DFT results

ScSrAs (101) (No. 129), 11.6 Å film by r²SCAN => E_vac − E_F 3.42 eV
CuCo2Ti3 (10-10) (No. 164), 14.5 Å film by PBEsol => E_vac − E_F 3.88 eV
VHfS2Se2 (No. 8), sheet, 1 layer by LDA (remark: doubtful) => E_vac − E_F 5.79 eV
TiPo (10-10) (No. 194), 9.7 Å film by LDA => E_vac − E_F 3.82 eV
Pd6La2P (0001) (No. 166), 11.3 Å film by r2SCAN+SOC => E_vac − E_F 4.14 eV
Nb2Ru (P-3m1), (11-20) surface, 9.0 Å film by HSE06 => E_vac − E_F 4.48 eV
Pd3IrAs8 (0001) (No. 148), 3.5 Å film by r2SCAN+SOC (remark: doubtful: the cells may differ in a second way, such as a distortion that only some of them made, so their differences needn't come from the stated change) => E_vac − E_F 4.90 eV
Cu2V3 (001) (No. 139), 6.9 Å film by PBEsol => E_vac − E_F 4.63 eV